Q: What does PET-OMat-S (machine-learned potential) give for a sheet of SrZrTe6 (+1.5% biaxial strain in its plane)?
A: The E<sub>strain</sub> is 5.561 meV atom⁻¹ and the average in-plane stress (tensile positive) is 2.388 N/m.

Task: estimate the PBEsol result for GeSi<sub>2</sub>N<sub>4</sub> (space group P2<sub>1</sub>/m, #11) (uniaxially strained by +0.8% along [010]).
Answer: E<sub>strain</sub> 0.938 meV atom⁻¹ and stress along the uniaxial loading direction (positive for tension) 3.516 GPa

Q: What does LDA give for 2H-tungsten(IV) selenide (space group P6<sub>3</sub>/mmc, #194) (ε<sub>biax</sub> = -3.6% in the (0001) plane)?
A: The E<sub>strain</sub> is 43.52 meV atom⁻¹ and the mean in-plane stress (negative in compression) is -10.26 GPa.

Q: What does PET-MAD-S 1.6 (machine-learned potential) give for ordered Ge<sub>2.5</sub>Si<sub>0.5</sub>N<sub>4</sub> (space group F-43m, #216) (ε<sub>biax</sub> = +3% in the (111) plane)?
A: The E<sub>strain</sub> is 31.86 meV atom⁻¹ and the mean in-plane stress (negative in compression) is 16.70 GPa.

Q: What does GFN1-xTB (tight binding) give for Co4NiSi10 (space group Immm) (+1.8% shear strain between [100] and [001])?
A: The E<sub>strain</sub> is 0.322 meV atom⁻¹ and the shear stress τ is 0.437 GPa.

Task: estimate the PBE+D3(BJ) result for CrMoS<sub>4</sub> (space group P-6m2, #187) (ε<sub>biax</sub> = +1.2% in the (0001) plane).
Answer: E<sub>strain</sub> 3.944 meV atom⁻¹ and mean in-plane stress (negative in compression) 3.137 GPa

Q: What does MACE-MPA-0 (machine-learned potential) give for ZnMg<sub>2</sub>CdO<sub>4</sub> (space group Pm, #6) (+2.25% shear deformation between [010] and [001])?
A: The E<sub>strain</sub> is 0.637 meV atom⁻¹ and the shear stress τ is 0.685 GPa.

Task: estimate the PET-OMAD-S (machine-learned potential) result for Sn2SSe (space group R-3m) (-2% biaxial strain in the (10-10) plane).
Answer: E<sub>strain</sub> 3.866 meV atom⁻¹ and mean in-plane stress (negative in compression) -1.230 GPa

Q: What does PW91 give for Zn<sub>2</sub>Sc<sub>2</sub>CP<sub>2</sub> (space group P-6m2, #187) (ε<sub>biax</sub> = -2.4% in the (0001) plane) (remark: doubtful: it includes the strain energy of another functional's geometry)?
A: The E<sub>strain</sub> is 13.46 meV atom⁻¹.

Task: estimate the PBE result for MgZnAl4O8 (space group F-43m) (-1% uniaxial strain along [001]).
Answer: E<sub>strain</sub> 0.534 meV atom⁻¹ and stress along the uniaxial loading direction (positive for tension) -1.614 GPa

Q: What does MACE-MPA-0 (machine-learned potential) give for MoW<sub>2</sub>O<sub>9</sub> (space group Cmmm, #65) (ε<sub>biax</sub> = -3% in the (100) plane)?
A: The E<sub>strain</sub> is 39.79 meV atom⁻¹ and the mean in-plane stress (negative in compression) is -14.41 GPa.

Task: estimate the GFN1-xTB (tight binding) result for InGa7P5As3 (space group Cm) (-1% uniaxial strain along [010]).
Answer: E<sub>strain</sub> 0.683 meV atom⁻¹ and stress along the uniaxial loading direction (positive for tension) -0.959 GPa

Q: What does PBEsol give for CdHgS2 (space group P3m1) (-1.2% biaxial strain in the (10-10) plane)?
A: The E<sub>strain</sub> is 1.898 meV atom⁻¹ and the mean in-plane stress (negative in compression) is -0.925 GPa.

Q: What does PET-OMat-S+D3(BJ) (machine-learned potential) give for BiSbSeTe2 (space group Cm) (+1.5% biaxial strain in the (001) plane)?
A: The E<sub>strain</sub> is 1.965 meV atom⁻¹ and the mean in-plane stress (negative in compression) is 0.640 GPa.

Q: What does MACE-MPA-0 (machine-learned potential) give for CuCo (space group P6<sub>3</sub>/mmc, #194) (uniaxially strained by -0.8% along [1-100])?
A: The E<sub>strain</sub> is 0.434 meV atom⁻¹ and the stress along the uniaxial loading direction (positive for tension) is -1.501 GPa.

Q: What does rigid-ion Morse (force field) give for ZrMgLi<sub>2</sub>O<sub>4</sub> (space group I-4m2, #119) (uniaxially strained by +0.8% along [001])?
A: The E<sub>strain</sub> is 0.172 meV atom⁻¹ and the stress along the uniaxial loading direction (positive for tension) is 0.683 GPa.

Q: What does GFN1-xTB (tight binding) give for Hf2Ti5N7 (space group Immm) (-1.2% biaxial strain in the (001) plane)?
A: The E<sub>strain</sub> is 2.639 meV atom⁻¹ and the mean in-plane stress (negative in compression) is -4.910 GPa.

Q: What does LDA give for a 2D sheet of thallium thiogallate (under an in-plane biaxial strain of +1%)?
A: The E<sub>strain</sub> is 1.413 meV atom⁻¹ and the average in-plane stress (tensile positive) is 0.857 N/m.

Q: What does PBE give for AlInPSb (space group Pmm2, #25) (ε<sub>biax</sub> = +1% in the (001) plane)?
A: The E<sub>strain</sub> is 1.268 meV atom⁻¹ and the mean in-plane stress (negative in compression) is 0.818 GPa.

Task: estimate the r2SCAN result for ZnSn<sub>2</sub>O<sub>3</sub> (space group C2/m, #12) (ε<sub>biax</sub> = +3% in the (001) plane) (remark: doubtful).
Answer: E<sub>strain</sub> 12.76 meV atom⁻¹

Task: estimate the MACE-MPA-0+D3(BJ) (machine-learned potential) result for ordered Mg<sub>0.25</sub>Zn<sub>0.75</sub>O (space group Pmm2, #25) (ε<sub>biax</sub> = -1.5% in the (001) plane).
Answer: E<sub>strain</sub> 1.727 meV atom⁻¹ and mean in-plane stress (negative in compression) -1.561 GPa

Task: estimate the MACE-MPA-0 (machine-learned potential) result for La2NiS4 (space group I4/mmm) (-3% uniaxial strain along [001]).
Answer: E<sub>strain</sub> 8.227 meV atom⁻¹ and stress along the uniaxial loading direction (positive for tension) -3.772 GPa

Task: estimate the LDA result for FeSi-type RuSi (space group P213) (-0.75% biaxial strain in the (001) plane).
Answer: E<sub>strain</sub> 1.524 meV atom⁻¹ and mean in-plane stress (negative in compression) -2.578 GPa

Q: What does PET-OMat-S (machine-learned potential) give for elemental gallium-II (space group I-43d, #220) (uniaxially strained by -0.8% along [111])?
A: The E<sub>strain</sub> is -3.950 meV atom⁻¹ and the stress along the uniaxial loading direction (positive for tension) is 0.851 GPa.

Q: What does PBE give for chalcopyrite CuInSe2 (space group I-42d) (-1% uniaxial strain along [001])?
A: The E<sub>strain</sub> is 0.278 meV atom⁻¹ and the stress along the uniaxial loading direction (positive for tension) is -0.349 GPa.

Task: estimate the LDA result for SnPb<sub>2</sub>S<sub>2</sub>Se (space group Imm2, #44) (uniaxially strained by -1% along [100]).
Answer: E<sub>strain</sub> 0.557 meV atom⁻¹ and stress along the uniaxial loading direction (positive for tension) -0.713 GPa

Q: What does PET-OMat-S (machine-learned potential) give for TiWSi<sub>2</sub> (space group Pmc2<sub>1</sub>, #26) (ε<sub>biax</sub> = +2% in the (001) plane)?
A: The E<sub>strain</sub> is 9.828 meV atom⁻¹ and the mean in-plane stress (negative in compression) is 5.484 GPa.

Q: What does PET-OMat-S (machine-learned potential) give for NbTiSr<sub>2</sub>O<sub>6</sub> (space group P4/mmm, #123) (under biaxial strain of +3% in the (001) plane, other dimensions fixed)?
A: The E<sub>strain</sub> is 27.47 meV atom⁻¹ and the mean in-plane stress (negative in compression) is 10.40 GPa.

Task: estimate the PBEsol result for Bi2TaSbO8 (space group Cm) (-0.75% biaxial strain in the (010) plane).
Answer: E<sub>strain</sub> 0.766 meV atom⁻¹ and mean in-plane stress (negative in compression) -0.978 GPa

Q: What does LDA give for SnZnLi<sub>2</sub>S<sub>4</sub> (space group I-42m, #121) (uniaxially strained by +1.5% along [100])?
A: The E<sub>strain</sub> is 0.430 meV atom⁻¹ and the stress along the uniaxial loading direction (positive for tension) is 0.466 GPa.

Task: estimate the LDA result for PtCu (space group P4mm) (-4.5% uniaxial strain along [100]) (remark: doubtful).
Answer: E<sub>strain</sub> 19.92 meV atom⁻¹

Task: estimate the PET-MAD-S 1.6 (machine-learned potential) result for ordered TiSi<sub>0.5</sub>Ge<sub>0.5</sub> (space group Pmmm, #47) (ε<sub>biax</sub> = -1.5% in the (001) plane).
Answer: E<sub>strain</sub> 5.486 meV atom⁻¹ and mean in-plane stress (negative in compression) -4.018 GPa